Chevrel-type Mo<sub>6</sub>CdSe<sub>8</sub>, relaxed using the r2SCAN functional / r²SCAN / average carrier speed at the Fermi level: 1.63 ×10⁵ m/s
InAgLi<sub>2</sub> (F-43m), relaxed using the r2SCAN functional / r2SCAN + SOC / average carrier speed at the Fermi level: 11.2 ×10⁵ m/s
anti-Th3P4-type La<sub>4</sub>Sb<sub>3</sub>, relaxed using the r2SCAN functional / r²SCAN (remark: without dispersion, so weakly bound layers or chains may lie too far apart) / average carrier speed at the Fermi level: 2.21 ×10⁵ m/s
TiNiAs (Pnma), r2SCAN structure, axes b < a < c / r2SCAN + SOC / average carrier speed at the Fermi level: 1.97 ×10⁵ m/s
B1 YS, relaxed using the r2SCAN functional / r²SCAN / average carrier speed at the Fermi level: 9.69 ×10⁵ m/s
NbS<sub>3</sub>-HP (P2<sub>1</sub>/m), at the r2SCAN equilibrium geometry, lattice constants ordered b < a < c / LAK (remark: without dispersion, so weakly bound layers or chains may lie too far apart) / average carrier speed at the Fermi level: 4.82 ×10⁵ m/s
TlPd<sub>2</sub>Li (I4/mmm), relaxed using the r2SCAN functional / r²SCAN / average carrier speed at the Fermi level: 10.7 ×10⁵ m/s
Td-IrNbTe<sub>4</sub> (Pmn2<sub>1</sub>), structure optimized with r2SCAN, axes chosen so that c > b > a / r²SCAN (remark: without dispersion, so weakly bound layers or chains may lie too far apart; its Fermi surface is small, so slight doping could change this greatly) / average carrier speed at the Fermi level: 2.31 ×10⁵ m/s
HgCd2 (I4/mmm), r2SCAN structure / r²SCAN / average carrier speed at the Fermi level: 14.2 ×10⁵ m/s
Mg3In (R-3m), r2SCAN structure / GGA-PBEsol / average carrier speed at the Fermi level: 9.43 ×10⁵ m/s
cubic Laves phase Ir<sub>2</sub>Sc, relaxed using the r2SCAN functional / r²SCAN (remark: the lattice has imaginary phonons at 295 K in one or more functionals) / average carrier speed at the Fermi level: 3.18 ×10⁵ m/s
Nb<sub>7</sub>P<sub>4</sub> (C2/m), relaxed using the r2SCAN functional, b the shortest axis and a the longest / r²SCAN / average carrier speed at the Fermi level: 3.07 ×10⁵ m/s
Ga<sub>3</sub>Co (P4<sub>2</sub>/mnm), relaxed using the r2SCAN functional / r2SCAN + SOC / average carrier speed at the Fermi level: 4.40 ×10⁵ m/s
Ni<sub>2</sub>TaTe<sub>2</sub> (Pnma), at the r2SCAN equilibrium geometry, lattice constants ordered b < a < c / r2SCAN + SOC (remark: without dispersion, so weakly bound layers or chains may lie too far apart) / average carrier speed at the Fermi level: 3.64 ×10⁵ m/s
RuTaB (Pmma), relaxed using the r2SCAN functional, b the shortest axis and a the longest / HSE / average carrier speed at the Fermi level: 4.62 ×10⁵ m/s
Zn<sub>3</sub>Y (Pnma), at the r2SCAN equilibrium geometry, lattice constants ordered b < a < c / LAK / average carrier speed at the Fermi level: 5.23 ×10⁵ m/s
C16 NiZr<sub>2</sub>, relaxed using the r2SCAN functional / GGA-PBEsol / average carrier speed at the Fermi level: 2.75 ×10⁵ m/s
Au<sub>2</sub>BaSb<sub>2</sub> (P2<sub>1</sub>/m), at the r2SCAN equilibrium geometry, lattice constants ordered b < a < c / r2SCAN + SOC (remark: without dispersion, so weakly bound layers or chains may lie too far apart) / average carrier speed at the Fermi level: 6.80 ×10⁵ m/s
tetra-auricupride (AuCu), relaxed using the r2SCAN functional / r2SCAN + SOC (remark: the lattice has imaginary phonons at 295 K in one or more functionals) / average carrier speed at the Fermi level: 11.7 ×10⁵ m/s
NiLaP (P6<sub>3</sub>/mmc), relaxed using the r2SCAN functional / LAK / average carrier speed at the Fermi level: 3.21 ×10⁵ m/s
Rh3Te4 (C2/m), r2SCAN structure, axes b < c < a / HSE / average carrier speed at the Fermi level: 7.23 ×10⁵ m/s
Zn<sub>2</sub>V<sub>3</sub>N (P4<sub>1</sub>32), relaxed using the r2SCAN functional / LAK / average carrier speed at the Fermi level: 1.95 ×10⁵ m/s
Cu<sub>5</sub>Lu (F-43m), relaxed using the r2SCAN functional / r²SCAN / average carrier speed at the Fermi level: 4.41 ×10⁵ m/s
GaSrGe (P6<sub>3</sub>/mmc), relaxed using the r2SCAN functional / GGA-PBEsol / average carrier speed at the Fermi level: 4.76 ×10⁵ m/s